{"formula": "Sc4Rh3Cu", "sg": "P4/mmm", "case": "(110) surface, 9.0 Å film", "xc": "r2SCAN+SOC", "calculated VBM–CBM gap [eV]": 0.00}
{"formula": "AlZn3Pt4La2", "sg": "P-4m2, no. 115", "case": "neutral Zn vacancy defect (5-fold site), 30-atom cell", "xc": "r2SCAN meta-GGA", "average outward relaxation of the first-neighbor shell around the defect [Å]": -0.129, "maximum host-atom displacement [Å]": 0.188}
{"formula": "Cu2ScYO4 (11-20)", "sg": "P-3m1, no. 164", "case": "5.0 Å film", "xc": "HISS", "valence band maximum below the vacuum level [eV]": 5.13}
{"formula": "Cr5Fe3", "sg": "Cmmm", "case": "(010) surface, 3.9 Å film", "xc": "r2SCAN meta-GGA", "remark": "doubtful: the cells may be in different spin or electronic states, so their differences needn't come from the stated change", "vacuum work function [eV]": 4.76}
{"formula": "alpha-nickel molybdate", "case": "Pt-for-Ni substitution (site 2 of 2), 1 in 4", "xc": "PBEsol+DMFT", "maximum long-time d-shell magnetic moment in the paramagnetic phase [μ_B]": 1.850, "largest instantaneous d-electron local moment [μ_B]": 1.899}
{"formula": "SnAg2BeS4", "sg": "I-4, no. 82", "case": "In-for-Sn substitution, 1 in 4", "xc": "HSE06 hybrid DFT", "remark": "doubtful: it includes the strain energy of another functional's geometry", "substitution energy [eV]": 0.73}
{"formula": "Sc3Ir2Cu", "sg": "Cmmm", "case": "neutral Ir vacancy, 24-atom cell, from the pure elements", "xc": "PET-MAD-S 1.6 (machine-learned potential)", "formation energy E_f [eV]": 2.47}
{"formula": "Sn2AlNb5", "sg": "C2/c, no. 15", "case": "Zr-for-Nb substitution (15-fold site), 1 in 20", "xc": "HISS", "remark": "doubtful: the cells may differ in a second way, such as a distortion that only some of them made, so their differences needn't come from the stated change", "mean density of states in a window of roughly ±0.4 eV centred on EF [states/eV per atom]": 0.408}
{"formula": "SnAuPd (110)", "sg": "I4mm, no. 107", "case": "10.0 Å film", "xc": "r2SCAN meta-GGA", "mean density of states in a window of roughly ±0.2 eV centred on EF [states/eV per atom]": 0.266}
{"formula": "Sc3InO6", "sg": "Cm, no. 8", "xc": "r2SCAN meta-GGA", "average volume per atom [Å³ per atom]": 12.4}
{"formula": "Ir2Mg2Si", "sg": "P4/mbm, no. 127", "case": "neutral Mg vacancy defect, 40-atom cell", "xc": "r2SCAN meta-GGA", "average outward relaxation of the first-neighbor shell around the defect [Å]": -0.025, "maximum host-atom displacement [Å]": 0.227}
{"formula": "V3NbTe8", "sg": "R-3m, no. 166", "case": "atomically thin sheet, 1 layer", "xc": "DFT-LDA", "remark": "doubtful: the cells may differ in a second way, such as a distortion that only some of them made, so their differences needn't come from the stated change", "vacuum work function [eV]": 4.81}
{"formula": "SnVW2S8", "sg": "Imm2, no. 44", "case": "neutral vanadium-on-W antisite defect, 24-atom cell", "xc": "r2SCAN+rVV10", "average outward relaxation of the first-neighbor shell around the defect [Å]": -0.043, "maximum host-atom displacement [Å]": 0.046}
{"formula": "ZrHfB4 (11-20)", "sg": "P6/mmm, no. 191", "case": "7.9 Å film", "xc": "HISS+SOC", "mean density of states in a window of roughly ±0.2 eV centred on EF [states/eV per atom]": 0.255}
{"formula": "MgFr2S2", "sg": "Ibam, no. 72", "case": "Te-for-S substitution, 1 in 12", "xc": "HSE06 hybrid DFT", "substitution energy [eV]": 0.59}
{"formula": "SnLa2CaN", "sg": "P2/m, no. 10", "xc": "DFT-LDA", "mean density of states in a window of roughly ±0.4 eV centred on EF [states/eV per atom]": 0.500}
{"formula": "SiN2", "sg": "Pa-3", "case": "Zn substituting for Si, 1 in 16", "xc": "SevenNet-l3i5 (machine-learned potential)", "substitution energy [eV]": 3.02}
{"formula": "1T-zirconium ditelluride", "sg": "P-3m1, no. 164", "case": "Re-for-Zr substitution, 1 in 9", "xc": "optB86b-vdW", "mean density of states in a window of roughly ±0.4 eV centred on EF [states/eV per atom]": 0.424, "spin polarization around the Fermi energy [%]": -5.19, "maximum local spin moment [μ_B]": 1.139}
{"formula": "In3Te (001)", "sg": "Pnma, no. 62", "case": "6.5 Å film", "xc": "DFT-LDA", "mean density of states in a window of roughly ±0.2 eV centred on EF [states/eV per atom]": 0.430}
{"formula": "Os2PuSi2 (100)", "sg": "I4/mmm, no. 139", "case": "4.1 Å film", "xc": "DFT-LDA", "vacuum work function [eV]": 4.62}
{"formula": "Pt4Ni3Cu9", "sg": "Amm2", "xc": "DFT (PBEsol)", "mean density of states in a window of roughly ±0.4 eV centred on EF [states/eV per atom]": 0.986, "spin polarization around the Fermi energy [%]": -11.18, "maximum local spin moment [μ_B]": 0.300}
{"formula": "In2Zn2O5", "sg": "R3m, no. 160", "case": "P-for-O substitution (site 5 of 5), 1 in 20", "xc": "HSE06 hybrid DFT", "total magnetic moment per cell [μ_B]": 1, "maximum local spin moment [μ_B]": 0.310}
{"formula": "GaInTe3 (010)", "sg": "P2_1/c, no. 14", "case": "8.1 Å film", "xc": "r2SCAN meta-GGA", "surface energy γ [J/m²]": 0.14}
{"formula": "Mo2NbS2Se4", "sg": "Cm, no. 8", "case": "atomically thin sheet, 2 layers", "xc": "HSE06+D3(BJ)", "vacuum work function [eV]": 5.80}
{"formula": "In2Au4Sb", "sg": "R-3m, no. 166", "xc": "HSE06 hybrid DFT", "calculated VBM–CBM gap [eV]": 0.00}
{"formula": "AgBrCl", "case": "atomically thin sheet", "xc": "optB88-vdW", "mean density of states in a window of roughly ±0.4 eV centred on EF [states/eV per atom]": 0.789}
{"formula": "W2Ba3O9", "sg": "R-3m, no. 166", "case": "Sc-for-Ba substitution (site 2 of 2), 1 in 6", "xc": "r2SCAN+rVV10", "remark": "doubtful", "total magnetic moment per cell [μ_B]": 0.500, "maximum local spin moment [μ_B]": 0.145}
{"formula": "GaIn4P5 (100)", "sg": "I-4m2, no. 119", "case": "4.1 Å film", "xc": "HSE06 hybrid DFT", "E_vac − E_CBM [eV]": 3.59}
{"formula": "SnAg5 (100)", "sg": "Cmmm, no. 65", "case": "4.2 Å film", "xc": "LDA (VWN)", "mean density of states in a window of roughly ±0.2 eV centred on EF [states/eV per atom]": 0.370}
{"formula": "Zn7MgO8", "sg": "I-4m2, no. 119", "xc": "r2SCAN meta-GGA", "strong-absorption onset (α = 10 μm⁻¹) [eV]": 3.323, "reflectivity R(λ = 589 nm) [%]": 11.13, "real part of the complex refractive index at 589 nm": 1.979, "extinction coefficient k at 589 nm": 0.180, "real part of the complex refractive index at 193 nm": 2.002, "extinction coefficient k at 193 nm": 0.416}
{"formula": "TlAgS2", "sg": "I-42d, no. 122", "xc": "BEEF-vdW", "calculated VBM–CBM gap [eV]": 0.00, "experimental value": "TlAgS2 (phase not stated): band gap 1.1 eV"}
{"formula": "WZr3N6", "sg": "Cmc2_1, no. 36", "case": "neutral W vacancy defect, 40-atom cell", "xc": "HSE06 hybrid DFT", "calculated widest gap in the density of states around EF [eV]": 1.886, "calculated energy separation between the highest filled and lowest empty states [eV]": 1.886}